Calculated properties

DFT (PBEsol) run on GeSbCl (P3m1, No. 156) finished: density of states N(E) averaged over approximately EF ± 0.2 eV = 0.318 states/eV per atom, average electron speed at the Fermi level = 4.467 10⁵ m/s
LAK run on ordered TiSi₀.₇₅Ge₀.₂₅ (Fmmm, No. 69), +2.4% strain along the [001] axis, no transverse cell relaxation finished: density of states N(E) averaged over approximately EF ± 0.2 eV = 0.551 states/eV per atom
DFT (LDA) run on PbGeMo₂Te₆ (R3, No. 146) finished: density of states N(E) averaged over approximately EF ± 0.2 eV = 0.584 states/eV per atom, spin polarization near EF = 56.42 %, largest atomic spin magnetic moment = 1.637 Bohr magnetons
DFT (r2SCAN) run on HfNbCN (R3m) finished: density of states N(E) averaged over approximately EF ± 0.2 eV = 0.325 states/eV per atom, average electron speed at the Fermi level = 6.773 10⁵ m/s
DFT (PBEsol) run on BAl₂As₂Sb (P3m1, No. 156) finished: density of states N(E) averaged over approximately EF ± 0.2 eV = 0.105 states/eV per atom
DFT (PBEsol) run on FePd₂LiO₄ (C2/m, No. 12), (010) biaxial strain, ε = +3% finished: density of states N(E) averaged over approximately EF ± 0.2 eV = 0.421 states/eV per atom, spin polarization near EF = -18.40 %, largest atomic spin magnetic moment = 1.911 Bohr magnetons, strain energy per atom = 20.83 meV atom⁻¹, avg. in-plane stress (+ = tension) = 10.49 GPa
r2SCAN+rVV10 run on Ti2CS2 (I4/mmm), +1.12% shear strain between [110] and [001] finished: density of states N(E) averaged over approximately EF ± 0.2 eV = 0.238 states/eV per atom, strain energy per atom = 0.094 meV atom⁻¹, stress in shear = 0.149 GPa
DFT (PBEsol) run on layered TiLiO₂ finished: density of states N(E) averaged over approximately EF ± 0.2 eV = 0.395 states/eV per atom, average electron speed at the Fermi level = 3.872 10⁵ m/s